1. Au$_3$AsS$_3$ (R3c, No. 161): r2SCAN meta-GGA elastic tensor component C$_{11}$ 49.1 GPa, elastic tensor component C$_{12}$ 26.4 GPa, elastic tensor component C$_{13}$ 29.9 GPa, elastic tensor component C$_{33}$ 44.7 GPa, elastic tensor component C$_{44}$ 14.1 GPa, elastic tensor component C$_{14}$ 2.0 GPa
2. Y$_3$IrO$_7$ (P2$_1$/m, No. 11): r2SCAN meta-GGA elastic tensor component C$_{11}$ 299 GPa, elastic tensor component C$_{12}$ 113 GPa, elastic tensor component C$_{13}$ 107 GPa, elastic tensor component C$_{22}$ 299 GPa, elastic tensor component C$_{23}$ 88.4 GPa, elastic tensor component C$_{33}$ 240 GPa
3. C$_9$H$_9$Cl$_2$NO (P$\bar{1}$, No. 2): r2SCAN+rVV10 elastic tensor component C$_{44}$ 5.3 GPa, elastic tensor component C$_{55}$ 9.5 GPa, elastic tensor component C$_{66}$ 5.9 GPa, elastic tensor component C$_{14}$ 2.6 GPa, elastic tensor component C$_{15}$ 2.7 GPa, elastic tensor component C$_{16}$ 1.9 GPa
4. gadolinium pyrosilicate (Pnma, No. 62): r2SCAN meta-GGA elastic tensor component C$_{11}$ 171 GPa, elastic tensor component C$_{12}$ 77.4 GPa, elastic tensor component C$_{13}$ 69.1 GPa, elastic tensor component C$_{22}$ 208 GPa, elastic tensor component C$_{23}$ 113 GPa, elastic tensor component C$_{33}$ 165 GPa
5. Y2(SeO3)3 (P63/m): r2SCAN meta-GGA elastic tensor component C$_{11}$ 14.5 GPa, elastic tensor component C$_{12}$ 8.4 GPa, elastic tensor component C$_{13}$ 3.5 GPa, elastic tensor component C$_{33}$ 56.9 GPa, elastic tensor component C$_{44}$ 5.4 GPa
6. SrFeCr$_2$O$_8$ (C2/m, No. 12): r2SCAN+U elastic tensor component C$_{11}$ 122 GPa, elastic tensor component C$_{12}$ 57.8 GPa, elastic tensor component C$_{13}$ 56.5 GPa, elastic tensor component C$_{22}$ 111 GPa, elastic tensor component C$_{23}$ 49.3 GPa, elastic tensor component C$_{33}$ 83.1 GPa
7. Sr2InGa (P4/mmm): r2SCAN meta-GGA elastic tensor component C$_{11}$ 49.9 GPa, elastic tensor component C$_{12}$ 15.0 GPa, elastic tensor component C$_{13}$ 16.9 GPa, elastic tensor component C$_{33}$ 51.5 GPa, elastic tensor component C$_{44}$ 30.2 GPa, elastic tensor component C$_{66}$ 30.2 GPa
8. FePd$_4$Pt$_4$ (I4/mmm, No. 139): r2SCAN meta-GGA elastic tensor component C$_{11}$ 345 GPa, elastic tensor component C$_{12}$ 127 GPa, elastic tensor component C$_{13}$ 186 GPa, elastic tensor component C$_{33}$ 278 GPa, elastic tensor component C$_{44}$ 103 GPa, elastic tensor component C$_{66}$ 49.8 GPa